At the r2SCAN meta-GGA level, Nb substituting for Ta in TaAs in I41md (1 in 18) shows a substitution energy of -0.33 eV. According to MACE-MPA-0 (machine-learned potential), gold at the palladium position in orthorhombic YScPd in Pnma (1 in 8) has a substitution energy of -0.01 eV. At the MACE-MPA-0 (machine-learned potential) level, magnesium at the indium position in orthorhombic InAl3PAs3 in Pmm2 (1 in 4) shows a substitution energy of -0.37 eV. According to DFT-LDA, Ir substituting for Al (site 1 of 4) in kyanite (Al2SiO5) in P-1 (1 in 8) (remark: doubtful: it includes the strain energy of another functional's geometry) has a substitution energy of 7.82 eV.